Computed values

With transition-state theory on r²SCAN+rVV10, we obtain for the reaction Ru(EtCp)2 → Ru(EtCp)* + EtCp* (Ru(EtCp)2 = bis(ethylcyclopentadienyl)ruthenium) at a full inhibitor layer of butanoic acid (bound by nPrCOOH → C4H7O2* + ½ H2; 6.1 per nm²), less one molecule per cell, on clean copper (111) surface (1.48 nm² periodic slab, gas held at 10 Pa) (remark: not checked against measurements; a surface atom is drawn up, over an unknown barrier; from a constrained structure, not a true saddle; the inhibitors move aside, over an unknown barrier; with estimated vibrations) a log10(ν / s⁻¹) of the reaction out of the adsorbed state at 250 °C of 13.9 and a log10 of the surface reaction rate constant relative to the adsorbed state, k in s⁻¹, T = 250 °C of -29.8. Calculations on the reaction AlH3(NMe3) → AlH3* + NMe3* (AlH3(NMe3) = trihydrido(trimethylamine)aluminium) on bare TiN(100) (1.16 nm² cell) with rev-vdW-DF2//r²SCAN+rVV10 (remark: r2SCAN+rVV10 missed its lab check on barriers; a lower path may exist; its electronic state is in doubt; the saddle may be that of another motion) yield an activation energy Ea referenced to the adsorbed state of 0.57 eV and a transition-state level, with the zero of energy at the separated reactants of -1.30 eV. Calculations on HfCl4 adsorbed on a full inhibitor layer of pinacolborane (bound by HBpin + H* → BC6H12O2* + H2; 3.3 per nm²) on OH-terminated amorphous HfO₂ (6.7 OH nm⁻²) (1.19 nm² surface unit cell) with transition-state theory on r²SCAN+rVV10 (remark: not checked against measurements; one patch of a glass that a learned potential made; with estimated vibrations) yield a log10 k_des (k_des in s⁻¹) for desorption of the intact molecule at 150 °C of 12.6. With transition-state theory on ωB97M-V//r²SCAN+rVV10, we obtain for the reaction AlHMe2 → AlC2H6* + H* (AlHMe2 = hydridodimethylaluminium) at a full inhibitor layer of (dimethylamino)trimethylsilane (bound by SiMe3(NMe2) + H* → SiC3H9* + C2H7N; 2.8 per nm²) on amorphous SiO2 with 4.1 OH per nm² (1.45 nm² cell, gas at 10 Pa) (remark: not checked against measurements; one patch of a glass that a learned potential made; the slab has a lower form; with estimated vibrations) an Arrhenius activation energy at 250 °C, relative to the adsorbed state of 0.82 eV, a log10 of the surface reaction rate constant relative to the adsorbed state, k in s⁻¹, T = 250 °C of 5.0, a log10 of the reverse rate constant in s⁻¹ at 250 °C of -9.2 and a log10 of the probability of reaction per gas-surface collision at 250 °C of -6.1. Calculations on the reaction C4H11O3Si* + H2 → Si(nBu)(OH)3 + H* at a full inhibitor layer of butyltrihydroxysilane (bound by Si(nBu)(OH)3 → SiC4H11O3* + ½ H2; 5.1 per nm²) on clean ruthenium (0001) surface (1.57 nm² surface unit cell) with r²SCAN+rVV10 (remark: this method missed its lab check on layers' densities and losses; other bonds change too) yield an energy of the adsorbed products relative to the separated reactants of 0.09 eV, a ΔEr for non-interacting reactants going to non-interacting products of 1.91 eV and a gaseous product desorption energy of 1.82 eV. Calculations on the reaction O-H* + Ru(tmm)(CO)3 → O-Ru(CO)3(tmm·H)* (Ru(tmm)(CO)3 = tricarbonyl(trimethylenemethane)ruthenium) at a full inhibitor layer of aniline (bound by aniline + OH* → C6H6N* + H2O; 2.7 per nm²), less one molecule per cell, on a-MoO₃ with 4.1 OH/nm² (Mo native oxide model) (1.46 nm² periodic slab, gas held at 10 Pa) with transition-state theory on r²SCAN+rVV10 (remark: not checked against measurements; a structure isn't fully relaxed; from a constrained structure, not a true saddle; one patch of a glass that a learned potential made; the product can fall back, so it assumes a further step that takes 1 s; with estimated vibrations) yield a lg(r_net / s⁻¹) per site, competing pathways excluded, T = 150 °C of -7.5, a lg(r_net / s⁻¹) per site, competing pathways excluded, T = 250 °C of -8.6 and a lg(r_net / s⁻¹) per site, competing pathways excluded, T = 350 °C of -9.4. Calculations on the reaction [C6H5O3P]H* + MoCl5 → [C6H5O3P]MoCl4* + HCl at a full inhibitor layer of phenylphosphonic acid (bound by PhPO3H2 + OH* → PC6H6O3* + H2O; 3.6 per nm²) on OH-terminated amorphous Al₂O₃ (7.2 OH nm⁻²) (1.11 nm² periodic slab, gas held at 10 Pa) with transition-state theory on r²SCAN+rVV10 (remark: not checked against measurements; a chelated product may be lower; one patch of a glass that a learned potential made; the slab has a lower form; with estimated vibrations) yield a lg(r_net / s⁻¹) per site, competing pathways excluded, T = 250 °C of -13.7, a lg(r_net / s⁻¹) per site, competing pathways excluded, T = 400 °C of -11.2 and a lg(r_net / s⁻¹) per site, competing pathways excluded, T = 550 °C of -9.6. With r²SCAN+rVV10, we obtain for tetrakis(dimethylamido)hafnium adsorbed on a full inhibitor layer of imidazole (bound by imidazole → C3H3N2* + ½ H2; 6.1 per nm²) on clean tungsten (110) surface (1.48 nm² surface unit cell) a d(Hf_mol···H_inh), shortest of 3.21 Å, a height of the precursor Hf atom above the topmost heavy atom of the undisturbed layer of 3.8 Å and a total Bader charge of the adsorbed molecule of -0.01 e.